Computed values

clean anatase TiO2(101), surface Ti atom (bonded to H and 5 O; 0.7 Å below the adsorbate-free surface's top heavy atom) beside the adsorbed product of the step SiH3* → SiH2* + H* (earlier: SiH3(NiPr2) dissociates at its bond to NiPr2), areal coverage of 0.86 per square nanometer by r2SCAN on r2SCAN+rVV10 geometries (remark: the product may have lower forms) => Bader effective charge of titanium in the ground state 2.19 e
polar orthorhombic HfO2 (space group 29) with a cation-site Ti fraction of 6.25%, uniform switching with polar-spacer interchange, (001) film, ε_biax = +1%, one quasirandom Hf30Ti2O64 cell by DFT (r2SCAN) (remark: not checked against measurements) => transition-state energy for polarization switching, relative to the initial polar state 12.3 meV per formula unit, E_reversed − E_initial (dopants fixed in place) 0.0 meV per formula unit, Ps along c (ΔP/2) 45.8 μC/cm²
amorphous In-Ga-Zn-O (In:Ga:Zn = 1:1:4), Ga atom (bonded to 4 O; 3.72 Å from the defect) at an O vacancy holding one H (charge -1; as H on metal; the missing O was bonded to 1 Ga and 2 Zn; nearest metals Ga at 1.6 Å, Zn at 1.7 Å, Zn at 2.3 Å, Zn at 3.1 Å and Zn at 3.2 Å) by DFT (r2SCAN) (remark: such values missed their lab check; a learned potential made the glass; metals trap two of the electrons, and in HSE06 such forms are almost never as stable as charge +1) => ⁷¹Ga quadrupole coupling C_Q (eQV_zz/h) 11.5 MHz, asymmetry parameter of the nuclear quadrupole interaction 0.34
otherwise H-covered 2×1 surface of 3C-SiC(001), reaction GeH4(g) → GeH3* + H* (dissociative adsorption) at the two atoms of one dimer (bare Si and bare Si), 1.52 nm² simulation cell by transition-state theory on rev-vdW-DF2//r2SCAN+rVV10 (remark: r2SCAN+rVV10 missed its lab check on barriers) => log10 of the reaction rate per free site in s⁻¹ from the gas at 1 Torr and 1100 °C 3.8, log10 of the reaction rate per free site in s⁻¹ from the gas at 1 Torr and 1350 °C 3.8, log10 of the reaction rate per free site in s⁻¹ from the gas at 1 Torr and 1600 °C 3.8, log10[k(1100 °C)/s⁻¹], starting from the adsorbed state 11.9
lone N ad-atom on Zn(0001) by RPBE (remark: the same calculation in r2SCAN+rVV10 missed its lab check on barriers) => Ed (hopping, easiest direction) 0.570 eV
amorphous HfF4, reaction Hf* + 4 F* + 3 Ga(NMe2)3(g) → Hf vacancy + HfF(NMe2)3(g) + 3 GaF(NMe2)2(g) at a top Hf atom (originally bonded to 6 F), 1.39 nm² cell by HSE06-D3(BJ)//r2SCAN+rVV10 (remark: r2SCAN+rVV10 missed its lab check on which materials etch; one site of one small amorphous model) => overall reaction energy per atom removed 3.95 eV
one excess W atom in hydrogenated a-Si with 10% H, lowest-energy site per supercell, averaged over supercells by r2SCAN+rVV10 on r2SCAN geometries (remark: not checked against measurements; a learned potential made the glass; charge or spin leaves the guest in some cells; an electronic state is unsure) => (+2/+1) double donor level above the valence band 0.01 eV
Si(OEt)4 adsorbed on hydroxylated monoclinic HfO2(001), with 7.6 bridging OH per nm², coverage 0.95 per nm², intact by rev-vdW-DF2//r2SCAN+rVV10 (remark: not checked against measurements) => ΔE_ads (negative means binding) -1.46 eV
alpha-quartz GeO2, Mg_Ge, spin-polarized, total moment 1 μB at charge state -1 and 0 μB at charge state -2 by hybrid DFT (HSE06) => (−1/−2) double acceptor level above the valence band 2.86 eV, (−1/−2) double acceptor level below the conduction band 2.72 eV
the reaction H2* → 2 H* on Al/Sc-terminated Al3Sc(111) precovered with 4.3 N(CH3)2 per nm², 1.16 nm² cell by rev-vdW-DF2 (remark: this method missed its lab check on clean surfaces' barriers) => ETS − EIS, with the adsorbed reactant as initial state 0.53 eV, reverse activation energy relative to the separately adsorbed products 0.81 eV, TS energy vs. gas-phase reactant 0.21 eV
step HCHO* → HCO* + H* on hfac-precovered Rh(111) (1.3 hfac/nm²), 1.57 nm² cell, hfac: hexafluoroacetylacetonate by rev-vdW-DF2 (remark: this method missed its lab check on clean surfaces' barriers; the clean surface's cell may differ in width) => transition-state energy relative to that on the clean surface, both referenced to the gas phase -0.07 eV
transition state of the gas-phase protolysis Ti(N(CH3)2)2Cl2 + CH3OH → Ti(N(CH3)2)(CH3O)Cl2 + HN(CH3)2, reaction path with spin multiplicity 1 by ωB97X-D3(BJ) => magnitude of ν_imag 832 cm-1, Σq_Hirshfeld (atoms of reactant 1) -0.02 e
gaseous GeMe2F, name: fluorodimethylgermanium by G0W0@ωB97X-D3(BJ)//ωB97X-D3(BJ) (remark: not checked against measurements) => EB of occupied level 7 (numbered from the HOMO, degenerate levels grouped) 14.1 eV, EB of occupied level 8 (numbered from the HOMO, degenerate levels grouped) 14.5 eV, EB of occupied level 9 (numbered from the HOMO, degenerate levels grouped) 14.8 eV, EB of occupied level 10 (numbered from the HOMO, degenerate levels grouped) 15.0 eV, EB of occupied level 11 (numbered from the HOMO, degenerate levels grouped) 16.9 eV, EB of occupied level 12 (numbered from the HOMO, degenerate levels grouped) 17.4 eV
diamond cubic Si, nearest-neighbor Zn_Si–O_i pair, spin-polarized, total moment 1 μB at charge state -1 and 0 μB at charge state -2 by DD-r2SCAN (remark: the pair isn't bound at some charges; such values missed their lab check) => relaxation energy in charge state -1, from the equilibrium geometry of charge state -2 0.31 eV, relaxation energy in charge state -2, from the equilibrium geometry of charge state -1 0.30 eV
amorphous In-Ga-Zn-O (In:Ga:Zn = 2:3:1), O atom (bonded to 1 In, 2 Ga and 1 Zn; to 1 In, 1 Ga and 1 Zn without the defect; 3.30 Å from the defect) at interstitial H (charge +1; as a hydroxyl; nearest metals Ga at 2.6 Å, Ga at 2.6 Å, In at 2.7 Å, Zn at 2.8 Å and Ga at 2.8 Å) by LAK on r2SCAN geometries (remark: such values missed their lab check; a learned potential made the glass; includes a lasting rearrangement of the glass) => nuclear quadrupole coupling constant C_Q of ¹⁷O -2.52 MHz
wurtzite AlN(0001) capacitor with short-circuited Pt(111) electrodes, 8 cation planes thick, fcc Pt strained to fit the film, single domain, with 1/3 O added for each outermost cation at its top interface, polarized toward the top interface by HSE06 band edges on the r2SCAN+rVV10 line-up (remark: this method missed its lab check; an electrode reconstructed; an interface reacted) => electron barrier Φe at the interface with negative bound polarization charge 3.54 eV, electron Schottky barrier height with polarization pointing toward the interface 2.23 eV, hole barrier height for polarization directed away from the interface 2.09 eV, depth of the valence-band maximum below the electrode Fermi level (P toward the interface) 3.40 eV
Al on Ga's site with added F near the interface of amorphous HfO2 on amorphous InGaZnO4, 1.0 Å into the amorphous InGaZnO4 from interface 1 by hybrid DFT (HSE06) (remark: one site in one model; the glass itself may hold the carrier; the passivant doesn't stay bonded at the defect; includes a wider rearrangement of the stack; involves a charge at which the stack's own anions bond to each other; this method missed its lab check) => trap energy ET − EV for the +1/-1 transition, with respect to the a-InGaZnO4 valence band 2.06 eV
Al(Me-amd)(CH3)2 adsorbed on Ni(111), Me-amd: N,N'-dimethylacetamidinate by detailed balance with unit sticking on optB88-vdW//rev-vdW-DF2 (remark: the same calculation in rev-vdW-DF2 missed its lab check on binding energies) => log10 k_des(200 °C) in s⁻¹ 1.0
zinc-blende InP in F-43m, Ag_In, spin-polarized, total moment 1 μB at charge state -1 and 0 μB at charge state -2 by DD-r2SCAN (remark: such values missed their lab check) => spectral width of the emission at T = 0 K (e⁻ capture, initial q = -1) 0.12 eV, photoluminescence linewidth at 0 K for recombination of a valence-band hole with the defect in charge state -2 0.11 eV
cubic O3Y2, nearest-neighbor Al_Y–O_i pair, net charge -2, at the Y lattice position having 6 O atoms 2.25 to 2.33 Å away by DFT (r2SCAN) (remark: such values missed their lab check) => O 1s initial-state CLS (binding-energy scale, perfect-crystal reference) of one atom at a distance of 0.9 Å from the defect centre -1.18 eV, O 1s initial-state CLS (binding-energy scale, perfect-crystal reference) of one atom at a distance of 2.0 Å from the defect centre -0.36 eV, initial-state O 1s core-level binding-energy shift relative to the perfect crystal, averaged over 2 atoms 2.1 Å from the defect center -0.31 eV, O 1s initial-state CLS (binding-energy scale, perfect-crystal reference) of one atom at a distance of 3.1 Å from the defect centre -0.70 eV, initial-state O 1s core-level binding-energy shift relative to the perfect crystal, averaged over 2 atoms 3.2 Å from the defect center -0.76 eV, O 1s initial-state CLS (binding-energy scale, perfect-crystal reference) of one atom at a distance of 3.6 Å from the defect centre -1.00 eV
wurtzite GaN, nearest-neighbor P_N–V_Ga pair, spin-polarized, total moment 1 μB at charge state 0 and 0 μB at charge state -1 by DFT (r2SCAN) (remark: the same atoms are lower as another defect; it has rearranged away from the named sites; one charge would lose its carrier to a band; one vibration describes it poorly; such values missed their lab check) => HR factor, q = 0, starting at the q = -1 geometry 50, effective phonon frequency ħΩ for charge state 0 in the 0/-1 configuration coordinate diagram 37 meV, effective phonon frequency ħΩ for charge state -1 in the 0/-1 configuration coordinate diagram 29 meV, photoluminescence linewidth at 0 K for recombination of a valence-band hole with the defect in charge state -1 0.31 eV
bulk CaF2 in Fm-3m, etch reaction CaF2(s) + HCOOH(g) → CaF(HCOO)(g) + HF(g) by r2SCAN+rVV10 => overall reaction energy per atom removed 4.18 eV
cubic diamond (C), nearest-neighbor B_C–Mg_C pair, charge 0, Cs but nearly C3v symmetry, atom: the defect's B, with 3 C and 1 Mg as neighbours by DFT (r2SCAN) => highest single-atom vibrational wavenumber with all other atoms frozen 1036 cm-1, Einstein-oscillator wavenumber ν̃_E for one atom vibrating along its second-stiffest axis in an otherwise rigid lattice 1014 cm-1, lowest vibrational wavenumber from the single-atom partial Hessian (all other atoms frozen) 913 cm-1
Nb_6 on clean α-Al2O3(0001), most favorable lying-down configuration by r2SCAN+rVV10 (remark: the flat form isn't level) => r_min(Nb-Nb) within the cluster 2.30 angstrom, shortest distance to a surface O atom 2.16 angstrom, Σq_Bader over the cluster atoms 1.54 e, total Hirshfeld spin moment of the cluster 0.1 μB, cluster/support interaction energy with the isolated cluster kept at its adsorbed geometry (positive for attraction) 10.89 eV
Sn_4/ML-MoTe2 (ML = monolayer), most stable configuration found, no reaction with the surface by rev-vdW-DF2 (remark: the same calculation in r2SCAN+rVV10 missed its lab check; the program warned about an electronic state) => per-atom atomisation energy of the adsorbed cluster into gas-phase atoms, leaving the clean slab 2.54 eV
oxygen vacancy near the a-SiO2/β-Ga2O3(-201) interface, 6.1 Å into the β-Ga2O3 from interface 1, total charge +1, reaction: H in the O vacancy → the vacancy + H on a nearby anion by HISS (remark: one path at one site in one model; not checked against measurements) => forward reaction barrier 2.00 eV, ETS − EFS 1.13 eV, energy change of the reaction (products minus reactants) 0.87 eV
product complex of the gas-phase protolysis InCp + PH3 → In(PH2) + CpH, in the singlet electronic state by ωB97X-D3(BJ) => S − S(separated reactants) at 298 K and 1 bar -108.9 J/(mol K), Σq_Hirshfeld (atoms of reactant 1) 0.23 e
a 4-layer stack of WSi2N4 in AbBcBbA CaAbAaC AbBcBbA BcCaCcB stacking, sites lettered from the bottom, anions in capitals by DFT (LDA) (remark: not checked against measurements) => ⟨φ⟩_2 − ⟨φ⟩_1 (layer averages of the electrostatic potential at the atoms, numbered from the lowest layer) -132.5 mV, ⟨φ⟩_3 − ⟨φ⟩_2 (layer averages of the electrostatic potential at the atoms, numbered from the lowest layer) 137.1 mV, ⟨φ⟩_4 − ⟨φ⟩_3 (layer averages of the electrostatic potential at the atoms, numbered from the lowest layer) 135.9 mV
amorphous In-Ga-Zn oxide (In:Ga:Zn = 10:1:1), O atom (bonded to 2 In and 2 Ga; to 2 Ga and 1 Zn without the defect; 2.22 Å from the defect) at an O vacancy with one H 3.3 Å away (charge -1; as H on metal; the missing O was bonded to 2 Ga and 1 Zn; the metals nearest to the vacant site are Ga at 1.6 Å, In at 2.0 Å, Ga at 2.2 Å, Zn at 3.3 Å and In at 3.7 Å) by LAK on r2SCAN geometries (remark: such values missed their lab check; a learned potential made the glass; it may ionize in a larger cell; metals trap two of the electrons, and in HSE06 such forms are almost never as stable as charge +1; includes a lasting rearrangement of the glass) => nuclear quadrupole coupling constant C_Q of ¹⁷O 3.77 MHz
regular Si-Si bond with added H and OH near the interface of SiO2 on Si0.5Ge0.5(001) strained to Si, 1.6 angstroms inside the Si0.5Ge0.5 from interface 1 by HISS (remark: one site in one model; a lower structure may be missing; its rebonding leaves an atom further out short of a bond; its depth differs with its charge; not checked against measurements) => binding energy (positive if bound) relative to a free H atom and a free OH radical (charge +1 before and after) 6.31 eV
a Si dangling bond (backed by three C) near the interface of SiO2 on 4H-SiC(11-20), 0.8 Å into the 4H-SiC from interface 2, total charge -1, reaction: Si-H → H in one of that atom's back bonds by HSE06 + transition-state theory with a kT/h prefactor (remark: one path at one site in one model; this method missed its lab check) => common logarithm of the zero-point-corrected back-reaction rate in s⁻¹ at 125 °C 10.9, common logarithm of the zero-point-corrected back-reaction rate in s⁻¹ at 400 °C 12.0
formation of Si(CH3)3 and CHF3 from SiH(CH3)3 and CF3 via gas-phase abstraction by ωB97X-D3(BJ) => reaction entropy ΔSr (298 K, 1 bar) 0.8 J/(mol K), ZPE correction to ΔH_rxn 10.4 kJ/mol